{"formula": "V2TiSb", "sg": "Ama2, no. 40", "xc": "PET-OMat-S (machine-learned potential)", "bulk modulus B [GPa]": 138}